| Compound | System | Method | Remark | Log10 of the reaction probability per collision from the gas (300 °C, if the layer doesn't block it) |
|---|---|---|---|---|
| *Ir(CH₂CHCH₂)(CO)₃ → *Ir(CH₂CHCH)(CO)₃ + *H on Ir(111) predosed with oxygen to 7.4 atoms nm⁻² | supercell area of 1.61 nm² | harmonic transition-state theory on optB88-vdW//rev-vdW-DF2 | the same calculation in rev-vdW-DF2 missed its lab check on clean surfaces' barriers; the barrier may be far too high, as the path may not begin at the reactant's lowest pose; may be too fast, as any rise to the separated fragments isn't counted | 0.0 |
| CH₃CH(CH₃)OH* → CH₃CH(CH₂)OH* + H* on acac-precovered Mo(110) (2.3 acac/nm²) | 1.75 nm² cell, acac: acetylacetonate | harmonic transition-state theory on RPBE//rev-vdW-DF2 | the layer has a lower arrangement that the search missed; any barrier to entering the layer is left out; may be too fast, as any rise to the separated fragments isn't counted | -19.6 |